{"formula": "TmNi₂In", "sg": "#225", "xc": "DFT (r2SCAN)", "density ρ [g cm⁻³]": 10.28, "formation energy with respect to competing phases [meV atom⁻¹]": 68, "total DOS at the Fermi energy [per eV per atom]": 0.59}
{"formula": "La₂Mg₃Cd", "sg": "#194", "xc": "DFT (r2SCAN)", "density ρ [g cm⁻³]": 4.69, "formation energy with respect to competing phases [meV atom⁻¹]": 16, "cohesion energy [eV/atom]": 2.56, "total DOS at the Fermi energy [per eV per atom]": 0.86}
{"formula": "RbGeH₃", "sg": "#160", "xc": "DFT (r2SCAN)", "density ρ [g cm⁻³]": 2.93, "formation energy with respect to competing phases [meV atom⁻¹]": 36, "cohesion energy [eV/atom]": 2.48}
{"formula": "Sc₃InO", "sg": "#221", "xc": "DFT (r2SCAN)", "density ρ [g cm⁻³]": 5.06, "formation energy with respect to competing phases [meV atom⁻¹]": -25, "cohesion energy [eV/atom]": 5.08, "total DOS at the Fermi energy [per eV per atom]": 0.65}
{"formula": "CaICl", "sg": "#156", "xc": "the Bethe-Salpeter equation (on r2SCAN's bands)", "Bethe-Salpeter binding energy Eb of the first singlet exciton [eV]": 1.119, "splitting between the lowest singlet and the lowest bright exciton [meV]": 1, "first bright exciton's total oscillator strength [per nm³]": 3.14, "E(S1) − E(T1) [meV]": 208.9}
{"formula": "LuZnF5", "sg": "I-4", "xc": "DFT (r2SCAN)", "mean atomic volume [Å3/atom]": 15.9}
{"formula": "CaGa₂", "sg": "#194", "xc": "linear response in PBEsol", "electron-phonon coupling constant λ": 0.13}
{"formula": "SrAu3Ge", "sg": "I4mm", "xc": "DFT (r2SCAN)", "net magnetic moment μ [μB per atom]": 0.00}